Calculated properties

At the r2SCAN+rVV10 level, InMe3 adsorbed on amorphous Si3N4 with 4.3 F and 4.3 NH per nm² (coverage 0.86 per nm², intact) (remark: one small patch, and a learned potential made the glass; the surface is metastable, as it has a lower form) shows a shortest bond from adsorbate In to surface N of 2.62 Å and a largest change in In-C bond length on adsorption of 0.042 Å.